DFT results

| Compound | Case | Theory | Remark | Result |
|---|---|---|---|---|
| InGaZnO$_4$ (amorphous, low density, 5.53 g/cm³) | O atom (bonded to 1 In and 2 Ga at 1.86 to 2.13 Å), sample 4, generated by quenching, no defect introduced | DFT (r2SCAN) | such values missed their lab check; a learned potential made the glass | C_Q (e²qQ/h) of ¹⁷O 6.36 MHz; asymmetry η$_Q$ of the quadrupole coupling tensor 0.25 |
| amorphous In-Ga-Zn oxide (In:Ga:Zn = 3:1:2) | O atom (bonded to 1 Ga and 3 Zn; 3.06 Å from the defect) at an O vacancy (charge 0; the missing O was bonded to 1 In, 1 Ga and 2 Zn; nearest metals Ga at 1.7 Å, In at 1.9 Å, Zn at 2.4 Å, Zn at 2.9 Å and Zn at 2.9 Å) | LAK on r²SCAN geometries | such values missed their lab check; a learned potential made the glass; includes a lasting rearrangement of the glass | C_Q (e²qQ/h) of ¹⁷O 3.04 MHz |